{"formula": "ordered NiGe0.25Si0.75", "sg": "Pm", "case": "biaxially strained by -2.4% in the (001) plane", "xc": "PET-OMat-S (machine-learned potential)", "cell volume per atom [Å3/atom]": 12.2}
{"formula": "lanthanum iron aluminum oxide La2FeAlO6", "sg": "R-3", "case": "biaxially strained by -1.6% in the (0001) plane", "xc": "PBEsol", "cell volume per atom [Å3/atom]": 10.6}